First-principles data

Q: What does DFT (r2SCAN) give for tin replacing indium (Sn_{In}) in ordered In0.2Al0.8As0.2Sb0.8 (R3m) (1 in every 4 substituted)?
A: The unit cell dimension a is 4.353 Å, the lattice parameter c is 53.59 Å, the average bond length at the dopant site (4 nearest neighbors) is 2.834 Å and the ΔV/V (per-atom volumes) is 0.465 %.

Q: What does DFT (PBEsol) give for Co substituting for Pt (site 1 of 4) in Sc2Pt9Ni (P4/mmm) (1 in 18)?
A: The unit cell dimension a is 3.914 Å, the lattice parameter c is 11.61 Å, the average bond length at the dopant site (12 nearest neighbors) is 2.688 Å and the ΔV/V (per-atom volumes) is -0.939 %.

Q: What does r2SCAN+D3(BJ) give for ordered HfS0.75SeTe0.25 (Pm)?
A: The unit cell dimension a is 6.457 Å, the unit-cell edge length b is 3.735 Å and the lattice parameter c is 12.43 Å.

Q: What does DFT (r2SCAN) give for lithium replacing germanium (Li_{Ge}) in thortveitite-type scandium pyrogermanate (x_Li = 12.5%)?
A: The unit cell dimension a is 6.556 Å, the unit-cell edge length b is 8.770 Å, the lattice parameter c is 4.923 Å, the average bond length at the dopant site (4 nearest neighbors) is 1.938 Å and the ΔV/V (per-atom volumes) is 0.562 %.

Task: estimate the DFT (PBEsol) result for ordered Hg0.5Zn0.5Se (Pmn2_1).
Answer: unit cell dimension a 4.139 Å, unit-cell edge length b 8.344 Å, lattice parameter c 5.896 Å, mass per unit volume 6.914 g/cm^3, average distance from each atom to its closest neighbor 2.492 Å and mean interatomic distance between mercury and its 4 nearest neighbouring atoms 2.647 Å

Q: What does DFT (r2SCAN) give for Ca2IrPd3Sn4 (P-4m2)?
A: The unit cell dimension a is 4.393 Å and the lattice parameter c is 11.33 Å.

Task: estimate the DFT (r2SCAN) result for tellurium replacing arsenic (Te_{As}) (site 4 of 8) in ordered In0.625Ga0.375As (Pm) (1 in every 16 substituted).
Answer: unit cell dimension a 7.364 Å, unit-cell edge length b 4.247 Å, lattice parameter c 13.98 Å, average bond length at the dopant site (4 nearest neighbors) 2.852 Å and ΔV/V (per-atom volumes) 2.566 %

Task: estimate the DFT (r2SCAN) result for TiTa2W5 (I4/mmm).
Answer: unit cell dimension a 6.385 Å and lattice parameter c 6.399 Å

Q: What does DFT (PBEsol) give for CsVS3 (P-1)?
A: The unit cell dimension a is 5.807 Å, the unit-cell edge length b is 7.066 Å and the lattice parameter c is 7.769 Å.

Task: estimate the r2SCAN+D3(BJ) result for Sb6S2Se4Te3 (P1).
Answer: unit cell dimension a 4.077 Å, unit-cell edge length b 10.13 Å and lattice parameter c 10.76 Å

Q: What does DFT (r2SCAN) give for SrAu2Ga (P63/mmc)?
A: The unit cell dimension a is 4.524 Å and the lattice parameter c is 10.63 Å.

Task: estimate the DFT (r2SCAN) result for indium replacing cadmium (In_{Cd}) (site 2 of 2) in ordered Mg0.2Cd0.4Hg0.4Te (Cm) (1 in every 6 substituted).
Answer: unit cell dimension a 15.38 Å, unit-cell edge length b 4.665 Å, lattice parameter c 11.35 Å, average bond length at the dopant site (4 nearest neighbors) 2.859 Å and ΔV/V (per-atom volumes) 1.214 %

Q: What does DFT (r2SCAN) give for silver replacing zirconium (Ag_{Zr}) in zirconium germanate (C2/c) (1 in every 4 substituted)?
A: The unit cell dimension a is 6.895 Å, the unit-cell edge length b is 10.75 Å, the lattice parameter c is 4.852 Å, the average bond length at the dopant site (8 nearest neighbors) is 2.310 Å and the ΔV/V (per-atom volumes) is 1.528 %.

Q: What does hybrid DFT (HSE06) give for Ag substituting for Cu in K2CuP (Cmcm) (1 in 8)?
A: The unit cell dimension a is 9.882 Å, the unit-cell edge length b is 7.469 Å, the lattice parameter c is 5.829 Å, the average bond length at the dopant site (2 nearest neighbors) is 2.420 Å and the ΔV/V (per-atom volumes) is 1.024 %.

Task: estimate the hybrid DFT (HSE06) result for gallium replacing boron (Ga_{B}) in Ba4B2N4O (Cmce) (1 in every 8 substituted).
Answer: unit cell dimension a 16.00 Å, unit-cell edge length b 7.316 Å, lattice parameter c 7.350 Å, average bond length at the dopant site (2 nearest neighbors) 1.728 Å and ΔV/V (per-atom volumes) 2.371 %

Task: estimate the DFT (r2SCAN) result for ReIr4 (I4/m).
Answer: unit cell dimension a 6.089 Å, lattice parameter c 3.849 Å, mass per unit volume 22.23 g/cm^3, average distance from each atom to its closest neighbor 2.678 Å and mean interatomic distance between rhenium and its 12 nearest neighbouring atoms 2.710 Å

Q: What does DFT (r2SCAN) give for YPt6B2 (P6/mmm)?
A: The unit cell dimension a is 5.548 Å and the lattice parameter c is 5.522 Å.

Q: What does DFT (r2SCAN) give for ordered Cd0.25Hg0.75S0.25Te0.75 (R3m)?
A: The unit cell dimension a is 9.041 Å and the lattice parameter c is 11.14 Å.

Q: What does DFT (r2SCAN) give for boron replacing tellurium (B_{Te}) in NiAs-type scandium monotelluride (P6_3/mmc) (x_B = 5.56%)?
A: The unit cell dimension a is 4.148 Å, the lattice parameter c is 6.798 Å, the average bond length at the dopant site (6 nearest neighbors) is 2.491 Å and the ΔV/V (per-atom volumes) is -1.323 %.

Task: estimate the DFT (r2SCAN) result for Ru2GaB (P2_1/m).
Answer: unit cell dimension a 2.952 Å, unit-cell edge length b 5.954 Å and lattice parameter c 5.574 Å

Q: What does DFT (r2SCAN) give for CaZnSbH (R3m)?
A: The unit cell dimension a is 4.325 Å and the lattice parameter c is 15.79 Å.

Q: What does DFT (r2SCAN) give for ordered MgSnP1.5As0.5 (C2)?
A: The unit cell dimension a is 13.02 Å, the unit-cell edge length b is 5.931 Å and the lattice parameter c is 5.964 Å.

Task: estimate the DFT (r2SCAN) result for CaLaIrCu (Amm2).
Answer: unit cell dimension a 4.124 Å, unit-cell edge length b 4.081 Å, lattice parameter c 11.18 Å, mass per unit volume 7.676 g/cm^3, average distance from each atom to its closest neighbor 2.795 Å and closest atom–atom distance 2.586 Å

Q: What does DFT (PBEsol) give for iron (R-3m)?
A: The unit cell dimension a is 2.425 Å, the lattice parameter c is 17.39 Å, the mass per unit volume is 9.426 g/cm^3, the average distance from each atom to its closest neighbor is 2.366 Å and the closest atom–atom distance is 2.346 Å.
Measurements on Fe (cubic) find a density of 7.87 g/cm³.

Task: estimate the DFT (r2SCAN) result for phosphorus replacing nitrogen (P_{N}) (site 5 of 5) in Hf4Zr3C2N5 (I4mm) (x_P = 20%).
Answer: unit cell dimension a 3.290 Å, lattice parameter c 34.36 Å, average bond length at the dopant site (6 nearest neighbors) 2.612 Å and ΔV/V (per-atom volumes) 10.27 %

Q: What does DFT (r2SCAN) give for cobalt replacing iron (Co_{Fe}) (3-fold site) in Fe2SnBiO6 (R3) (1 in every 8 substituted) (remark: not the ground state)?
A: The unit cell dimension a is 5.427 Å, the lattice parameter c is 14.30 Å, the average bond length at the dopant site (3 nearest neighbors) is 2.012 Å and the ΔV/V (per-atom volumes) is -0.510 %.

Q: What does DFT (r2SCAN) give for S substituting for N (site 2 of 2) in Ta2WCN2 (P1) (1 in 12)?
A: The unit cell dimension a is 2.904 Å, the unit-cell edge length b is 5.227 Å, the lattice parameter c is 5.276 Å, the average bond length at the dopant site (5 nearest neighbors) is 2.323 Å and the ΔV/V (per-atom volumes) is 2.753 %.

Q: What does DFT (r2SCAN) give for cadmium replacing gallium (Cd_{Ga}) (site 4 of 4) in Ga4Al2BP7 (R3m) (1 in every 16 substituted)?
A: The unit cell dimension a is 3.782 Å, the lattice parameter c is 65.42 Å, the average bond length at the dopant site (4 nearest neighbors) is 2.477 Å and the ΔV/V (per-atom volumes) is 0.761 %.

Task: estimate the DFT (r2SCAN) result for antimony replacing tin (Sb_{Sn}) in Sc3BSn (R-3m) (1 in every 7 substituted).
Answer: unit cell dimension a 6.569 Å, lattice parameter c 8.047 Å, average bond length at the dopant site (12 nearest neighbors) 3.302 Å and ΔV/V (per-atom volumes) -0.162 %

Task: estimate the DFT (r2SCAN) result for NiCu5Al2 (Fddd).
Answer: unit cell dimension a 7.112 Å, unit-cell edge length b 7.114 Å and lattice parameter c 14.98 Å

Q: What does hybrid DFT (HSE06) give for K3CaHP2O8 (C2/m)?
A: The unit cell dimension a is 9.919 Å, the unit-cell edge length b is 5.754 Å and the lattice parameter c is 7.449 Å.

Task: estimate the DFT (r2SCAN) result for BaPtSi3 (I4mm).
Answer: unit cell dimension a 4.429 Å and lattice parameter c 10.06 Å
Experiment gives it a = 4.401, c = 10.013 Å (BaNiSn3 type).